DFT results

- the reaction RuH(PF3)4* → RuH(PF3)3* + PF3* on Ru/Si-terminated CsCl-type RuSi(110): harmonic transition-state theory on optB88-vdW//rev-vdW-DF2 (remark: the same calculation in rev-vdW-DF2 missed its lab check on barriers; no saddle was found on the path) log10 of the forward rate constant in s⁻¹ (200 °C) 11.5, log10 of the forward rate constant in s⁻¹ (300 °C) 11.9, log10 of the forward rate constant in s⁻¹ (400 °C) 12.2, log10 of the backward rate constant in s⁻¹ (300 °C, per site at unit coverages) -7.9
- dipolar dissociation (DD) channel e⁻ + SbO2(OH) → [OH]⁻ + [SbO2]⁺ + e⁻ (gas phase): CCSD(T)//ωB97X-D3(BJ) (remark: not checked against measurements; a ground state's spin is unsure) thermochemical threshold energy at 0 K 11.48 eV
- Mo((CH3)3CN)(N(CH3)2)2 adsorbed on Mo/N-terminated β-Mo2N(001): r2SCAN+rVV10//rev-vdW-DF2 (remark: the same calculation in rev-vdW-DF2 missed its lab check) formation energy (against Mo(s), CH4(g), NH3(g) and H2(g)) 3.97 eV
- the asymmetric 85° grain boundary (3 2 -5)/(-2 1 -13) in D023 Al3Zr: PBEsol + Landauer transport (remark: the same calculation in r2SCAN missed its lab check on pure metals' clean boundaries; a form of nearly equal energy has another resistance) specific resistance 2.92 fΩ m², mean electron reflection probability (incident from the (3 2 -5) grain) 57.5 %, mean electron reflection probability (incident from the (-2 1 -13) grain) 48.1 %, Landauer conductance per area 0.1812 ×10¹⁵ S/m²
- TiO2 (anatase), (100) film at +2% biaxial strain, space group Imma, the ideal anatase cell's axes: PBEsol on r2SCAN+rVV10 geometries (remark: not checked against measurements) mean Born effective charge of Ti along a 6.75 e, mean Born effective charge of Ti along b 6.26 e, mean Born effective charge of Ti along c 5.69 e, mean Born effective charge of O along a -3.38 e, mean Born effective charge of O along b -3.13 e, mean Born effective charge of O along c -2.84 e
- Sc,F-codoped polar orthorhombic ZrO2 (Pca2₁) with Sc on 3.12% of cation sites and F on 1.56% of anion sites, 0 GPa, Zr31ScO63F quasirandom supercell, single configuration: r2SCAN+rVV10 mean Bader charge of Sc 2.14 e, mean Bader charge of Zr 2.69 e, mean Bader charge of O -1.35 e, mean Bader charge of F -0.82 e
- CoSi2(111) (bare, Si-Co-Si termination), surface Co atom (bonded to H and 7 Si; 0.5 Å below the adsorbate-free surface's top heavy atom) beside reacted SiH3(NMe2) (split into C2H8NSi (on Co and Si) and H (on Co and Si)), adsorbate coverage of 0.91 per nm²: r2SCAN ΔSCF on r2SCAN+rVV10 geometries (remark: its lab check passed, but had no case like this; its calibration, in a metal, may not carry over; other products may be lower) core-level Co 2p3/2 binding energy (from the Fermi level, calibrated to one measured line) 778.45 eV
- low-density a-InGaZnO4 model with ρ = 5.53 g·cm⁻³, Ga atom (bonded to 4 O; 3.70 Å from the defect) at interstitial H (charge +1; as a hydroxyl; nearest metals Zn at 2.4 Å, Zn at 2.4 Å, Zn at 2.4 Å, Ga at 2.4 Å and In at 2.7 Å): LAK on r2SCAN geometries (remark: such values missed their lab check; a learned potential made the glass) quadrupole coupling C_Q of ⁷¹Ga 24.6 MHz
- an isolated pair of neutral Na and Ge atoms, lowest electronic state found, spin-unrestricted: scalar-relativistic ωB97M-V (remark: unlike r2SCAN's) net number of unpaired spins (1.3 Å apart) 1, net number of unpaired spins (1.4 Å apart) 1
- amorphous mixed oxide of indium, gallium and zinc in the atomic proportions 1:2:1, Zn atom (bonded to 4 O at 1.92 to 2.17 Å), non-defective cell, melt-quench realization 3: LAK on r2SCAN geometries (remark: such values missed their lab check; a learned potential made the glass) quadrupole coupling C_Q of ⁶⁷Zn 28.4 MHz
- theta-Al2O3 (C2/m), F on O's site, charge 0, spin 1/2, on the O site with 3 Al at a mean 1.79 Å, about Cs symmetry, nucleus: Al with 6 O at 1.87 to 2.00 Å, 3.35 Å from the atom with the most spin, mean of 2 alike: DD-PBE0 on HSE06 geometries (remark: this charge is never the stable one; the isotropic part lacks core polarization) isotropic ²⁷Al hyperfine coupling a 16.4 MHz, axial ²⁷Al hyperfine coupling b (A∥ = a + 2b) 1.05 MHz
- Co (P63/mmc), under a constant hydrostatic pressure of 8 GPa, in tension along [2-1-10], other stresses relaxed, stress and strain counted from the hydrostatic state: DFT-r2SCAN (remark: not checked against measurements; the functionals may not fail in the same way) ideal tensile strength (first peak of the true stress) 5.12 GPa, engineering tensile strain at the peak stress 3.8 %